We ran r2SCAN+rVV10 on a C atom (in C5H5Mg; bonded to H, 2 C and Mg; one of 5 alike) of the adsorbed product of the step O-H* + MgCp2 → O-Mg(C5H5)* + CpH on surface-hydroxylated anatase TiO2(001) (4.7 OH_t/nm²) (coverage = 0.78/nm2) (remark: the real surface's full reconstruction is left out; the product may have lower forms) and found that its bond length C-H is 1.08 Å, its shortest bond length C-C is 1.41 Å, its longest bond length C-C is 1.42 Å, its bond length C-Mg is 2.36 Å and its height above the adsorbate-free surface's top heavy atom is 2.7 Å.

We ran r2SCAN on r2SCAN+rVV10 geometries on an O atom (in C5H7O2; bonded to C, and to 2 Y of the surface) of reacted acetylacetone (enol) (split into C5H7O2 (on Y) and H (on O)) on clean bixbyite Y2O3(111) surface (coverage = 0.52/nm2) (remark: other products may be lower) and found that its Bader charge of O (ground state) is -1.28 e, its Bader charge of O (with the core hole, counting its charge) is -0.76 e and its adsorbate's gain of Bader electrons with the core hole (which overstates the charge transfer) is 0.17.

When an ordered monolayer of the carboxylic acid C12H25NO2 (R-COOH → RCOO* + H*, R = 11-aminoundecyl, H* on a surface anion) on bare monoclinic ZrO2(-111) (4.51 molecules per nm², 2 per cell) is calculated with r2SCAN+rVV10 on rev-vdW-DF2 geometries (remark: not checked against measurements), the reaction energy per molecule (from the uncoated surface and the gas, negative if favourable) is -3.10 eV.

We ran PBEsol ΔSCF on r2SCAN+rVV10 geometries on a surface Zn atom (bonded to 3 O, and to F of the adsorbate; 0.1 Å above the adsorbate-free surface's top heavy atom; Zn-O 1.96 to 2.09 Å, Zn-adsorbate F 1.90 Å) beside reacted NF3 (split into FN (on O) and 2 × F (on Zn)) on adsorbate-free wurtzite-type ZnO(10-10) (coverage = 0.75/nm2) (remark: its lab check passed, but had no case like this; its calibration, in a metal, may not carry over; other products may be lower) and found that its core-level Zn 2p3/2 binding energy (from the vacuum level of the adsorbate-free surface, calibrated to one measured line) is 1026.71 eV.

We ran r2SCAN ΔSCF on HSE06 geometries on a Si atom (bonded to 2 O at 1.65 to 1.74 Å, 1 Hf at 2.60 Å and 1 Zr at 2.76 Å; 1.0 Å from the defect's centre; 0.1 Å into the amorphous SiO2 from the interface) at an O vacancy (charge -2; 0.4 Å into the orthorhombic Hf0.5Zr0.5O2 from the interface) in a stack of orthorhombic-phase (100) Hf0.5Zr0.5O2 on top of a-SiO2 (remark: atoms' shifts narrowly missed their lab check; one small model of the interface; the alloy is an ordered stand-in; the frozen core made Si's shifts 12% too large in test molecules) and found that its core-level Si 2p binding-energy shift (relative to the same atom without the defect) is -4.13 eV.

We ran DD-PBE0 on HSE06 geometries on a gallium vacancy defect neighboring indium incorporated on the gallium sublattice in monoclinic gallia (charge -2, spin 1/2, on the Ga site with 4 O at a mean 1.84 Å and the Ga site with 6 O at a mean 2.00 Å, about Cs symmetry, nucleus: Ga with 4 O at 1.83 to 1.87 Å, 3.23 Å from the atom with the most spin, mean of 2 alike) and found that its quadrupole coupling eQVzz/h of ⁶⁹Ga is 15.2 MHz and its net spin on the atom (in its Voronoi cell) is -0.001 electrons.

We ran PBE0-D3(BJ)//ωB97X-D3(BJ) on the gas-phase ligand exchange Ru(Me-amd)2(CO)2 + BCl3 → Ru(Me-amd)Cl(CO)2 + BCl2N(C(CH3)(NCH3))(CH3) (Me-amd: N,N'-dimethylacetamidinate) (remark: not checked against measurements) and found that its transition-state enthalpy at 298 K (relative to the separated reactants, singlet path, step 1 of 2) is -62.6 kJ/mol.

When nickel diffusing by the vacancy mechanism in TiSi2 (titanium disilicide) in Cmcm (substituting for Ti, with an Ti vacancy partner, cell setting a < c < b) is calculated with RPBE on r2SCAN geometries (remark: not checked against measurements; activation energies built on it missed their lab check), the migration barrier (along [100]) is 3.50 eV, the upper bound on the migration barrier (within the (010) plane) is 3.90 eV, the upper bound on the migration barrier (in all three dimensions) is 5.38 eV and the top of the highest hop in which the guest moves (above the lowest guest-vacancy pair) is 3.55 eV.

When an F atom (bonded to La of the surface; accepting 2 H bonds from O) of reacted ClF3 (split into ClF2 (on La) and F (on La)) on hydroxylated hexagonal La2O3(0001), with 10.0 OH per nm² (coverage 0.83 per nm²) is calculated with HSE06 ΔSCF on r2SCAN+rVV10 geometries (remark: its lab check passed, but had no case like this; one of several forms of this termination; the surface is metastable, as it has a lower form; other products may be lower; a little less sure, as it converged slowly), the core-level F 1s binding energy (from the vacuum level of the adsorbate-free surface, calibrated to one measured line) is 687.15 eV.

We ran HSE06 on oxygen at an interstitial site neighboring a substitutional tellurium impurity in diamond cubic elemental silicon in Fd-3m (spin-polarized, total moment 0 μB at charge state +2 and 1 μB at charge state +1) (remark: from an extrapolated curve; such barriers missed their lab check, and real ones can be far lower) and found that its classical capture barrier from the configuration-coordinate curves (electron capture at charge +2) is 1.19 eV.

When an O atom (neighbours Ga at 1.90 Å (which has 5 O), Zn at 1.93 Å (4 O), Zn at 1.97 Å (5 O), In at 2.64 Å (5 O); 2.66 Å from the defect) at an O vacancy (charge +2; the missing O was bonded to 2 In, 1 Ga and 1 Zn; nearest metals In at 2.4 Å, In at 2.5 Å, Ga at 2.6 Å, Zn at 2.9 Å and Zn at 3.0 Å) in amorphous indium gallium zinc oxide with an atomic ratio of In:Ga:Zn = 3:2:1 is calculated with r2SCAN ΔSCF (remark: not checked against measurements; a learned potential made the glass; without the cell's charged background, about 0.2 eV higher per unit of positive charge), the core-level O 1s binding-energy shift (relative to its element's mean in the defect-free film) is 0.13 eV.

When a bilayer of GaSe-type GaInS2 (S-Ga-In-S from the bottom) on ZrS2 midway between AbC AccA and AbC BaaB stacking (stacking listed bottom to top, anions in uppercase, layers strained to a common in-plane lattice constant) is calculated with optB86b-vdW (remark: not checked against measurements), the energy relative to AbC AccA stacking is 18.87 meV per unit cell, the interlayer spacing between the facing atomic planes is 3.133 Å and the electrostatic potential step (vacuum above minus below) is -358.8 mV.

We ran r2SCAN with semicore states on an O atom (bonded to 2 In and 2 Ga at 1.87 to 2.47 Å) in amorphous In-Ga oxide (In:Ga = 2:1) (defect-free, quenched sample 3) (remark: such values missed their lab check; a learned potential made the glass; the sign means little, as η is near 1) and found that its quadrupole coupling C_Q of ¹⁷O is 3.41 MHz.

When carbon substituting for oxygen together with added hydrogen near the amorphous SiO2/amorphous InGaZnO4 interface (a-InGaZnO4 side of interface 1, d = 1.7 Å) is calculated with HSE06 (remark: one site in one model; includes a wider rearrangement of the stack; the passivant doesn't stay bonded at the defect; not checked against measurements), the binding energy (positive if bound) relative to a free H atom (charge +3 before and after) is 3.37 eV.

We ran ωB97X-D3(BJ) on the reaction of WH3(O)Cl with H2 to form WH4(O) and HCl in the gas phase and found that its W-H distance (new bond in the first product) is 1.78 Å, its W-H Mayer bond order (new bond in the first product) is 0.95, its Hirshfeld charge on the W in the first product is 0.59 e, its H-Cl distance (new bond in the second product) is 1.28 Å and its H-Cl Mayer bond order (new bond in the second product) is 0.99.

We ran r2SCAN+rVV10 on a 4-atom Nb cluster on bare Ta-terminated θ-TaN(0001) (most stable structure located, not reacted with the substrate) (remark: this method missed its lab check; the program warned about an electronic state; the slab's magnetism may be an artefact) and found that its binding energy per atom against isolated adatoms (positive if bound) is 0.34 eV, its energy to detach one atom as an isolated adatom is 0.65 eV, its energy per atom relative to the bulk metal is 0.28 eV, its binding energy per atom against free atoms (positive if bound) is 6.48 eV and its energy to split into adsorbed clusters of 2 and 2 atoms is 0.35 eV.